Computed values

At the r²SCAN+rVV10 level, the (0001) face of β-Si3N4 (6.0 OH + 6.0 NH per nm²) after adsorption of 4.0 HCl per nm² (periodic surface cell, 1.50 nm² in area) (remark: a rebuilt layer, which a real surface needn't reach; the starting surface has a lower form) shows a number of back bonds broken in the simulation cell of 4.
At the PBEsol ΔSCF on r²SCAN geometries level, a pair made of interstitial O and a Zr-for-Ga substitution in monoclinic Ga2O3 (charge +1, on the Ga site with 6 O at 1.94 to 2.07 Å and the O site with 3 Ga at 1.84 to 1.94 Å, atom: Ga with 5 O at 1.82 to 2.05 Å, 2.1 Å from the defect) (remark: such values missed their lab check, which had only other elements) shows a Ga 2p XPS chemical shift vs. the equivalent site in the defect-free crystal of 0.71 eV and a Ga 2p XPS chemical shift vs. the mean of all gallium sites in the defect-free crystal of 0.78 eV.
At the ωB97X-D3(BJ) level, the gas-phase ligand exchange MoCp2Cl2 + AlH3 → MoHCpCl2 + AlH2Cp shows a ΔrS(298 K, 1 bar) of 63.8 J/(mol K) and a ΔZPE of reaction of -1.7 kJ/mol.
According to rev-vdW-DF2, the band of the bend of OH bonded to two Al and Hf (the lower in wavenumber of 2 such; 2 modes per cell) at the reacting site before the step O-H* + O-Hf(OH)3* → (O)2Hf(OH)2* + H2O (earlier: HfCl4 binds at O-H and loses Cl as HCl, then H2O replaces the grafted group's Cl with OH, releasing HCl (three times)) on hydroxylated α-Al2O3(0001), with 15.3 bridging OH per nm² (1.4 nm² cell) (remark: not checked against measurements; less sure, as it couples to atoms that were held) has an IIR per cell (E ⊥ surface) of 6.7 km/mol.
According to B3LYP-D4/C-PCM, the first transition state in the aqueous cleavage of the Si-N bond of Si(NH2)3-NH2 (a cluster model of silicon nitride) by acid hydrolysis with H3O⁺ (no further explicit waters, etchant at 1 mol/L, associative path; at this point: Si-O forms and H transfer) has a silicon–nitrogen separation along the bond to the leaving group of 1.816 Å, an absolute value of the imaginary frequency of 1379 cm^-1, an incipient Si–O bond length of 1.964 Å and an angle of the bond being formed to the leaving-group bond of 76 degrees.
According to transition-state theory with Eckart tunneling on PBE0-D3(BJ)//ωB97X-D3(BJ), the protolytic elimination of CH4 from Sn(CH3)2F2 + HF to form Sn(CH3)F3 in the gas phase (remark: the same calculation in ωB97M-V missed its lab check on rates) has a log10(k∞/cm³ molecule⁻¹ s⁻¹) at 100 °C of -25.8, a log10(k∞/cm³ molecule⁻¹ s⁻¹) at 200 °C of -23.1, a log10(k∞/cm³ molecule⁻¹ s⁻¹) at 300 °C of -21.4 and a log10(k∞/cm³ molecule⁻¹ s⁻¹) at 400 °C of -20.1.
According to transition-state theory on r²SCAN+rVV10, a single Co adatom at a B step (with a triangular microfacet) of Ag(111) (remark: this method missed its lab check on barriers) has a downhill hop rate across the step edge, per path, 25 °C of 12000 s⁻¹, a downhill hop rate across the step edge, per path, 100 °C of 560000 s⁻¹, a downhill hop rate across the step edge, per path, 250 °C of 4.5e+07 s⁻¹ and a downhill hop rate across the step edge, per path, 400 °C of 5.2e+08 s⁻¹.
According to DFT-HSE06, a pair made of a Nb-for-Hf substitution and a F-for-O substitution in monoclinic HfO2 (charge 0, spin 1, on the O site with 3 Hf at a mean 2.08 Å, about C1 symmetry, nucleus: Hf with 7 O at 2.04 to 2.26 Å, 3.33 Å from the atom with the most spin) (remark: hardly checked against measurements for such a metal; the isotropic part lacks core polarization) has a ¹⁷⁷Hf HFC principal value Aii (lowest in magnitude) of 3.33 MHz, a principal component of A(¹⁷⁷Hf) with the second-largest magnitude of 3.55 MHz and a principal component of A(¹⁷⁷Hf) with the largest absolute value of 3.71 MHz.
According to optB86b-vdW on r²SCAN geometries, an Ag-for-C substitution in Mo2C in Pbcn (remark: not checked against measurements) has an Ag impurity formation energy, referenced to bulk Ag and diamond of 7.27 eV.
According to HSE06 ΔSCF on r²SCAN+rVV10 geometries, a Se atom (in C5H14OSbSeSi; bonded to Si and Sb) of the adsorbed product of the step O-Sb(OEt)2* + Se(SiMe3)2 → O-Sb(OEt)(Se(SiMe3))* + SiMe3(OEt) (earlier: Sb(OEt)3 binds at O-H and loses OEt as EtOH) on hydroxylated α-cristobalite SiO2(101) (single silanols, 4.9 OH/nm²) (adsorption density 0.61 nm⁻²) (remark: not checked against measurements; the product may have lower forms; less sure, as electrons probably drifted into a level that the hole pulls down) has a core-level Se 3d5/2 binding-energy shift (relative to Se bonded to 2 Si in gaseous Se(SiMe3)2) of 0.00 eV.
At the HSE06 ΔSCF on r²SCAN+rVV10 geometries level, a surface In atom (bonded to 3 As, and to I of the adsorbate; 0.3 Å below the adsorbate-free surface's top heavy atom) beside reacted SiH2I2 (split into H2ISi (on As) and I (on In)) on bare In0.5Ga0.5As(110) (coverage 0.69 per nm²) (remark: its lab check passed, but had no case like this; the alloy is an ordered stand-in; other products may be lower) shows a ΔEB(In 3d5/2) relative to the substrate line of 0.23 eV.
At the HSE06 + one-dimensional multiphonon theory level, a pair made of a substitutional Al dopant and a substitutional Al dopant in diamond-cubic Ge in Fd-3m (net spin moment: 1 μB for charge -1, 0 μB for charge -2) (remark: the pair isn't bound at some charges; such values missed their lab check badly, and real capture can be far faster) shows a σn (direct multiphonon, 300 K, q = -1) of 3.6e-18 cm², a σn (direct multiphonon, 150 K, q = -1) of 2.3e-19 cm², a σn (direct multiphonon, 450 K, q = -1) of 1.2e-17 cm², a Cn (300 K, direct multiphonon capture, defect charge q = -1 before capture) of 9.1e-11 cm³/s and a thermal activation energy of σn near 300 K, electron capture at q = -1 of 0.09 eV.
At the PBEsol on rescaled r²SCAN geometries level, decohesion at a (0001) layer of indium atoms substituting for ruthenium in Ru in P6_3/mmc (Γ_In = 3.95 nm⁻² (1 per 4 primitive 2D cells), cell charge q = 0, cleaved between atomic planes spaced by 2.13 Å) (remark: not checked against measurements; may be of another magnetic state) shows a relaxed cleavage energy (sum over both faces) of 4.58 J m-2.
At the HISS level, a regular Hf atom (as a self-trapping site) near the interface of HfO2/SiO2 on Si(001) (2.8 Å into amorphous HfO2 from interface 3 (the second SiO2/HfO2 interface), site bonded to 5 O) (remark: one site in one model; shallow levels aren't counted) shows an equilibrium charge state for any Fermi level position in the Si gap of 0.00 e.
At the r²SCAN+rVV10 level, the reaction Si-O + CH3OH → Si-OCH3 + H-O of one molecule with one Si-O bond in amorphous SiOCN with 11 at.% H (Si40O40N18C10H14 model) (transition state of the reaction at one 1.63 Å bond chosen for a low-energy saddle point, where the Si under attack has 4 O neighbours and the leaving O has 2 Si, its other bond lying at 156° to this one) (remark: the glass is a bond-switching model) shows an imaginary vibrational frequency with the remaining glass atoms frozen of 527 cm^-1, a leaving-group distance d(Si–O_lg) at the attacked Si of 1.96 Å, a d(Si–O) between the attacked atom and the O from the molecule of 1.79 Å, an O(molecule)–H(transferred) distance of 1.27 Å and a distance d(O–H) between the leaving and transferred atoms of 1.15 Å.
According to RPBE, V impurity at the Sigma 3 (112) symmetric tilt boundary about [1-10] in bcc Mo (solute concentration at the boundary of 1 atom/0.73 nm²) (remark: the same calculation in r2SCAN missed its lab check) has a minimum segregation energy over all sites, relative to a substitutional site in bulk Mo (negative if bound) of 0.10 eV.
At the B3LYP-D4/C-PCM level, transition state 1 in the aqueous-phase Ti–O scission of the TiO2 model cluster TiF3-OTi(OH)3 by HF (3 further explicit waters, etchant at 1 mol/L, a path on which the metal first binds the new group; at this point: Ti-F forms and H transfer) shows a titanium–oxygen separation along the bond to the leaving group of 1.780 Å, an absolute value of the imaginary frequency of 88 cm^-1, an incipient Ti–F bond length of 2.945 Å and an angle of the bond being formed to the leaving-group bond of 72 degrees.
According to HSE06 (relaxed in HSE06), interstitial O in amorphous In-Ga-Zn-O with an In:Ga:Zn atomic ratio of 1:4:1 (site adopting a peroxide structure at charge 0, where one O sits 1.94 Å from Ga and 2.22 Å from In, and the other 1.93 and 2.27 Å from two Ga, electron chemical potential at the CBM, energies relative to ½O2) (remark: a learned potential made the glass; not checked against measurements, and a related check on crystals missed; one site in one model) has a formation energy in charge state 0 of 1.24 eV and a formation energy in charge state -2 of -2.15 eV.
According to DFT-r2SCAN, a pair made of a F interstitial defect and a substitutional Zn dopant in c-Si (net spin moment: 2 μB for charge +1, 1 μB for charge 0) (remark: the spin is unsure; one charge would lose its carrier to a band; from an extrapolated curve; such values missed their lab check) has a structural relaxation energy of the q = +1 state from the atomic positions of the q = 0 state of 0.05 eV and a dimensionless Huang–Rhys coupling constant S for the defect relaxing in charge state +1 from its charge 0 geometry of 4.4.
According to DFT (LDA), a 6-layer stack of WSe2 in AbA CaC AbA BcB AbA BcB stacking (sites lettered from the bottom, anions in capitals) (remark: not checked against measurements) has a van der Waals gap between the facing atomic planes of layers 1 and 2 from the bottom of 3.078 Å, a van der Waals gap between the facing atomic planes of layers 2 and 3 from the bottom of 3.087 Å, a van der Waals gap between the facing atomic planes of layers 3 and 4 from the bottom of 3.087 Å, a van der Waals gap between the facing atomic planes of layers 4 and 5 from the bottom of 3.087 Å and a van der Waals gap between the facing atomic planes of layers 5 and 6 from the bottom of 3.079 Å.
At the transition-state theory with Eckart tunneling on ωB97M-V//ωB97X-D3(BJ) (ωB97X-V for some structures) level, the gas-phase ligand exchange WOF4 + SiH3N(CH3)2 → WO(N(CH3)2)F3 + SiH3F (remark: not checked against measurements; overstated, as the saddle lies below the reactants) shows a log10(k∞/cm³ molecule⁻¹ s⁻¹) at 100 °C of -12.5, a log10(k∞/cm³ molecule⁻¹ s⁻¹) at 200 °C of -13.2, a log10(k∞/cm³ molecule⁻¹ s⁻¹) at 300 °C of -13.6 and a log10(k∞/cm³ molecule⁻¹ s⁻¹) at 400 °C of -13.9.
According to LAK on r²SCAN geometries, an O atom (bonded to 2 Ga and 1 Zn at 1.82 to 1.88 Å) in amorphous Ga-Zn oxide (Ga:Zn = 2:1) (defect-free, quenched sample 8) (remark: such values missed their lab check; a learned potential made the glass) has a ¹⁷O quadrupole coupling constant (C_Q) of 5.39 MHz.
According to HSE06 on r²SCAN geometries, an O atom (bonded to 2 In, 1 Ga and 1 Zn; 3.17 Å from the defect) at an O vacancy with one H 4.2 Å away (charge -1; as H on metal; the missing O was bonded to 2 In and 2 Ga; the metals nearest to the vacant site are In at 1.6 Å, Zn at 1.8 Å, Ga at 1.9 Å, Ga at 3.1 Å and Ga at 3.6 Å) in a-In–Ga–Zn–O with cation ratio In:Ga:Zn = 2:3:1 (remark: such values missed their lab check; a learned potential made the glass; it may ionize in a larger cell; metals trap two of the electrons, and in HSE06 such forms are almost never as stable as charge +1) has a ¹⁷O quadrupole coupling constant (C_Q) of -2.59 MHz.
At the DFT-r2SCAN level, the complex of Cl with a Si dangling bond (three Si neighbors) in the vicinity of the Si(001)/Al2O3 interface (0.6 Å into the silicon from its lower (001) interface with Al2O3 (interface 2)) (remark: one site in one model; the site was built around H, so may be tight; a lower structure may be missing; not checked against measurements) shows a binding energy of Cl relative to a free Cl atom (positive if bound), charge state 0 before and after binding of 4.20 eV, a Cl detachment energy to a free atom (electron chemical potential at the Si valence band top, positive if bound) of 4.20 eV, a chlorine binding energy referenced to the free atom for a Fermi level in the middle of the silicon band gap (positive when bound) of 4.20 eV and a BE relative to gas-phase atomic Cl (EC − EF = 0 in Si, positive = favorable binding) of 3.94 eV.